crystal & case & functional & remark & log10 of the equilibrium fractional coverage by the intact molecule at 250 °C, ignoring reactions \\
\hline
amorphous SiO$_{2}$ with 4.1 OH/nm² & trimethylindium adsorbed on a full inhibitor layer of (dimethylamino)trimethylsilane (bound by SiMe3(NMe2) + H* → SiC3H9* + C2H7N; 2.8 per nm²), less one molecule per cell,, 1.45 nm² supercell, gas pressure 10 Pa & transition-state theory on HSE06-D3(BJ)//r2SCAN+rVV10 & not checked against measurements; one patch of a glass that a learned potential made; the slab has a lower form; with estimated vibrations & -8.3 \\